Calculated properties

| formula | space group | system | theory | remark | relaxation energy in charge state +1, from the equilibrium geometry of charge state 0 [eV] | Huang–Rhys factor S for relaxation in charge state +1 from the geometry of charge state 0 | effective phonon energy at charge +1, +1/0 configuration coordinate [meV] | relaxation energy in charge state 0, from the equilibrium geometry of charge state +1 [eV] | Huang–Rhys factor S for relaxation in charge state 0 from the geometry of charge state +1 | effective phonon energy at charge 0, +1/0 configuration coordinate [meV] |
|---|---|---|---|---|---|---|---|---|---|---|
| zinc-blende GaAs | F4̄3m | As vacancy defect neighboring a substitutional Si impurity at the Ga site, spin magnetic moments of 1 and 0 μB in charge states +1 and 0, respectively | DD-r²SCAN | one charge is never the lowest (negative U); such values missed their lab check | 0.25 | 15 | 16 | 0.34 | 17 | 20 |